{"formula": "AlCu3", "sg": "Pmmn", "case": "magnesium atom occupying an aluminum lattice site, 1 in 8", "xc": "DFT-PBEsol", "substitution energy [eV]": 0.6}
{"formula": "inverse spinel Co2O4Ti", "sg": "Imma", "case": "neutral titanium antisite on the cobalt site (6-fold site), 28-atom cell", "xc": "DFT-PBEsol", "remark": "not the ground state", "DOS near E_F (about ±0.4 eV) [states/eV per atom]": 0.540, "near-E_F spin polarization [%]": -76.36, "total spin moment m_s of the cell [Bohr magnetons]": 18.98, "maximum local spin moment [Bohr magnetons]": 2.428}